DFT results

amorphous Ga-Zn oxide (Ga:Zn = 1:2), Zn atom (neighbours O at 1.89, 1.91 and 1.92 Å; nearest metal Zn at 2.82 Å; 2.14 Å from the defect) at an O vacancy holding one H (charge 0; as H on metal; the missing O was bonded to 1 Ga and 3 Zn; nearest metals Zn at 1.7 Å, Zn at 2.0 Å, Zn at 2.1 Å, Ga at 2.2 Å and Zn at 3.3 Å); r2SCAN meta-GGA (remark: a learned potential made the glass; this form is never the stable one in HSE06); s-projected atomic spin population (PAW sphere): 0.015 electrons; on-site p spin magnetisation within the PAW radius: 0.027 electrons; d spin density integrated over the atom's PAW sphere: 0.019 electrons